Ge6 Si1 (space group C2/m, No. 12), neutral Ge vacancy defect (Vac(Ge)) (site 5 of 6), silicon-rich, 42 atoms/cell | DFT-r2SCAN (remark: doubtful: it includes the strain energy of another functional's geometry) | formation energy 3.17 eV
β-tin-type indium antimonide (space group I-4m2, No. 119), Sn on the Sb site (Sn(Sb)), doped with 6.25% tin and biaxially strained by -0.8% in the (001) plane | DFT-PBEsol (remark: doubtful: the k-mesh, or the interpolation on it, may be too coarse) | density of states within about 0.4 eV of the Fermi level 0.431 states/eV per atom
AlGa3N2P2 (space group P3m1), neutral Al-on-Ga antisite (site 1 of 3), under +2.4% of biaxial strain in the (0001) plane, 32-atom cell | DFT-PBEsol | mean outward shift of the defect site's first shell of neighbours -0.052 Å | largest shift of a host atom 0.058 Å
Zr2IrAuSn2 (space group R3m), (11-20) surface, 6.8 Å film | DFT-PBE (remark: doubtful: it includes the strain energy of another functional's geometry) | surface energy 1.60 J/m2
C2 Si1 (space group P3m1, No. 156) | DFT-PBEsol | volume 8.9 Å³/atom
Cl4 Ge1 Pb1 (space group C2/m, No. 12) | DFT-PBE | volume 26.7 Å³/atom
rubidium calcium chloride (space group Pm-3m, No. 221) | RPBE (remark: doubtful) | hole mass (harmonic mean over directions) 1.652 m_e
SrGa4 (space group I4/mmm), (100) surface, 4.4 Å film | DFT-PBE | work function 3.82 eV
alpha-tin monoxide (space group P4/nmm, No. 129) | r2SCAN+D3(BJ) | density of states within about 0.4 eV of the Fermi level 0.032 states/eV per atom
Hg2SSe (space group Cm), (010) surface, 4.3 Å film | DFT-PBEsol | ionization energy 5.53 eV
C1 Hf2 N3 Zr2 (space group Cmmm, No. 65) | DFT-PBE | mean distance from Zr to its 6 nearest neighbours 2.298 Å
YInZn2Si2N6 (space group P1) | DFT-r2SCAN | density 5.425 g/cm³ | mean distance to the nearest neighbour 1.854 Å | lattice constant a 5.115 Å | lattice constant b 5.713 Å | lattice constant c 5.722 Å | mean distance from Y to its 5 nearest neighbours 2.383 Å